1. AgRh (P4/mmm): PBE (remark: doubtful: it includes the strain energy of another functional's geometry) ΔE_mix vs. Fm-3m Rh and Fm-3m Ag 340.2 meV/atom
2. AgRh3 (Pm-3m): PBE (remark: doubtful: it includes the strain energy of another functional's geometry) ΔE_mix vs. Fm-3m Rh and Fm-3m Ag 287.7 meV/atom